Computed values

With HSE, we obtain for calcium substituting for aluminum complexed with silicon substituting for aluminum (Ca(Al)–Si(Al)) in α-aluminum oxide in No. 167 (charge -1, spin 1/2, about C1 symmetry, nucleus: Al with 6 O at 1.83 to 2.02 Å, 3.43 Å from the atom with the most spin) (remark: this charge is never the stable one) a ²⁷Al quadrupolar coupling constant of 2.91 MHz, a nuclear quadrupole coupling asymmetry η of 0.18, a Voronoi spin population of the atom of 0.007 electrons, a s contribution to the site's PAW-sphere spin magnetisation of 0.003 electrons, a l = 1 component of the spin population in the atom's PAW sphere of 0.003 electrons and a d contribution to the site's PAW-sphere spin magnetisation of 0.001 electrons. Calculations on the silicon self-interstitial (Si(i)) in 3C-silicon carbide (spin magnetic moments of 1 and 0 μB in charge states +1 and 0, respectively) with r²SCAN (remark: one charge is never the lowest (negative U); such values missed their lab check) yield a lattice relaxation energy in charge state +1, starting from the relaxed structure of charge state 0 of 0.28 eV, a SHR in charge state +1, from the geometry of charge state 0 of 3.8, an effective vibrational energy ħΩ of the charge +1 state along the +1/0 configuration coordinate of 63 meV, a lattice relaxation energy in charge state 0, starting from the relaxed structure of charge state +1 of 0.26 eV, a SHR in charge state 0, from the geometry of charge state +1 of 3.7 and an effective vibrational energy ħΩ of the charge 0 state along the +1/0 configuration coordinate of 60 meV. Calculations on the aqueous cleavage of the Si-O bond of SiF-O at a corner of the prism Si6O9, on the edge between its two triangles, whose other corners bear H (a cluster model of SiO2) by water (extra explicit H2O: 3, medium: pure water, mechanism: associative) with r2SCAN-D4/SMD//B3LYP-D4 (remark: this method missed its lab check) yield a Gibbs free energy of the reactant complex relative to the separated reactants at 25 °C of 19.0 kJ mol⁻¹, an activation free energy from the separated reactants to the first transition state (Si–O bond formation) at 25 °C of 36.9 kJ mol⁻¹, a Gibbs energy change from the separated reactants to the first intermediate (adduct) at 25 °C of 28.2 kJ mol⁻¹, a Gibbs energy ΔG of transition state 2 (transfer of hydrogen) relative to the infinitely separated reactants at 25 °C of 42.3 kJ mol⁻¹, a G(INT2, adduct) − G(separated reactants) at 25 °C of 32.3 kJ mol⁻¹ and a ΔG‡ of TS3 (step with 2 H transfers) with respect to the separated reactants at 25 °C of 52.6 kJ mol⁻¹. With LAK on r2SCAN geometries, we obtain for an O atom (bonded to 2 Ga and 1 Zn; 3.72 Å from the defect) at an O vacancy holding two H (charge +2; as one H on metal and a hydroxyl; the missing O was bonded to 3 Ga; nearest metals Ga at 1.8 Å, Ga at 2.0 Å, Ga at 2.2 Å, Ga at 3.1 Å and Zn at 3.6 Å) in amorphous Ga-Zn oxide (Ga:Zn = 5:1) (remark: such values missed their lab check; a learned potential made the glass) a C_Q(¹⁷O) of 5.44 MHz. Calculations on chromium substituting for tin (Cr(Sn)) in rutile tin dioxide in No. 136 (charge +2, spin 1, about C2v symmetry, nucleus: O with 2 Sn at 2.21 Å and 1 Cr at 2.26 Å, 2.26 Å from the atom with the most spin) with r2SCAN on HSE06 geometries yield a ¹⁷O CQ of -11.0 MHz and a Voronoi spin population of the atom of 0.811 electrons. Calculations on an O atom (bonded to 3 In; 3.99 Å from the defect) at interstitial H (charge +1; as a hydroxyl; nearest metals Ga at 2.4 Å, In at 2.8 Å, Ga at 2.8 Å, In at 3.0 Å and Ga at 3.1 Å) in amorphous In-Ga oxide (In:Ga = 1:2) with r²SCAN (remark: not checked against measurements; a learned potential made the glass; without the cell's charged background, about 0.2 eV higher per unit of positive charge; with the core hole its sign may differ) yield an initial-state chemical shift of the O 1s binding energy from its mean in the defect-free film of 0.25 eV and an O 1s binding energy shift in the initial-state approximation, relative to the same atom without the defect of 0.07 eV. Calculations on an adsorbed rhenium cluster of 6 atoms on single-layer MoS2 (best structure from the search, no reaction with the substrate) with r2SCAN+rVV10 (remark: this method missed its lab check; rests on an intact structure that is metastable against reacting with the surface) yield an energy to split into supported clusters of 3 and 3 atoms of 5.90 eV. Calculations on antisite phosphorus on the indium sublattice (P(In)) in InP (indium phosphide) (charge +1, spin 1/2, about C3v symmetry, nucleus: In with 4 P at 2.56 to 2.57 Å, 10.51 Å from the atom with the most spin, mean of 3 alike) with DD-PBE0 on HSE06 geometries (remark: its structure isn't quite that of the measured centre; the isotropic part lacks core polarization) yield an indium-115 isotropic HFC constant of 27.8 MHz and an axial hyperfine parameter b for indium-115 (with A∥ = a + 2b) of 1.04 MHz. Calculations on Mg on Ti's site next to interstitial H in tetragonal SrTiO3 in I4/mcm (charge -1, atom: O with 1 H at 0.98 Å, 1 Mg at 2.08 Å, 1 Ti at 2.08 Å and 4 Sr at 2.63 to 3.00 Å, 1.0 Å from the defect) with r2SCAN ΔSCF (remark: such values missed their lab check) yield an O 1s BE shift referenced to the same crystallographic site in the pristine host of 1.88 eV, an O 1s BE shift referenced to the mean over O sites in the pristine host of 1.89 eV, an O 1s initial-state CLS vs. the equivalent site in defect-free bulk of 0.81 eV and a screening contribution to the O 1s binding-energy shift with respect to the corresponding site in the pristine crystal of 1.07 eV. With rev-vdW-DF2, we obtain for the band of the rock of CH3 bonded to C (mixed with the C-C stretch of CH3 bonded to C; the lower in wavenumber of 2 such; one mode per cell) at the reacting site before the step O-SiH2(NEt2)* + H2O → O-SiH2(OH)* + HNEt2 (earlier: SiH2(NEt2)2 binds at O-H and loses NEt2 as HNEt2) on amorphous InGaZnO4 with 6.9 OH per nm² (1.2 nm² cell) (remark: not checked against measurements; one small patch, and a learned potential made the glass) an IIR per cell (E ⊥ surface) of 0.3 km/mol. Calculations on an O atom (neighbours Ga at 1.89 Å (which has 4 O), Ga at 2.15 Å (5 O), In at 2.22 Å (5 O), In at 2.38 Å (4 O); 2.68 Å from the defect) at interstitial H (charge -1; as H on metal; nearest metals Ga at 1.7 Å, In at 1.8 Å, Ga at 2.7 Å, In at 3.1 Å and Ga at 3.3 Å) in amorphous In-Ga mixed oxide with a molar In-to-Ga ratio of 1:1 with r2SCAN ΔSCF (remark: not checked against measurements; a learned potential made the glass; usually not the lowest form at this charge; includes a lasting rearrangement of the glass; without the cell's charged background, about 0.2 eV higher per unit of positive charge) yield an O 1s core-level shift (CLS) from the mean O binding energy in the pristine film of 0.51 eV. With r2SCAN on PBEsol geometries, we obtain for interstitial N at the 1/2⟨111⟩ screw dislocation in Ta in Im-3m (Burgers vector 1/2⟨111⟩, line along ⟨111⟩, one defect per 8.5 Å of line) (remark: this method missed its lab check) a defect–dislocation interaction energy, with attraction counted as positive of 0.32 eV. Calculations on SiH2I2* → SiHI2* + H* on the Si-terminated TaSi2(10-12) surface with 7.9 CH3O/nm² preadsorbed (in-plane cell area 1.53 nm²) with optB88-vdW//rev-vdW-DF2 (remark: not checked against measurements; the surface itself rearranges; the layer rearranges into a lower form than its reference; an adsorbed state may be short-lived; it may split as it lands; the layer has a lower arrangement that the search missed; the search may have missed a lower arrangement of the layer; may include a further rebuilding of the surface) yield a reaction energy for separately adsorbed reactants and products of 0.03 eV. With HSE06 ΔSCF on r2SCAN+rVV10 geometries, we obtain for a surface O atom (bonded to H and Si, and to Cr of the adsorbate; donating an H bond to O; 0.3 Å below the adsorbate-free surface's top heavy atom) beside the adsorbed product of the step Cr(CO)6 → Cr(CO)5* + CO on α-cristobalite SiO2(101) with 4.9 single silanols per nm² (coverage 0.61 per nm²) (remark: its lab check passed, but had no case like this; the product may have lower forms) an O 1s BE (vs. E_vac of the adsorbate-free surface, one-point calibration to experiment) of 538.81 eV and an O 1s core-level shift with respect to the substrate line of 0.86 eV. With PBEsol on r2SCAN geometries, we obtain for vacancy-mediated hafnium diffusion in WSi2 (tungsten disilicide) in No. 139 (substitutional on the W site, paired with V_W) (remark: not checked against measurements; an upper bound; activation energies built on it missed their lab check) an Em in the (001) plane of 6.79 eV, an upper bound on the migration barrier for three-dimensional diffusion of 9.65 eV and a highest saddle-point energy for solute jumps, relative to the most stable solute–vacancy pair of 4.97 eV. Calculations on polar Pca2₁ Hf0.5Zr0.5O2 with cation-site fractions of 3.12% Si and 3.12% Ce (zero pressure, one Hf15Zr15SiCeO64 SQS) with r2SCAN+rVV10 yield an effective coordination number of Ce of 6.7, a d_mean(Ce), bond length of 2.263 Å, an effective coordination number of O of 3.3 and a d_mean(O), bond length of 2.115 Å.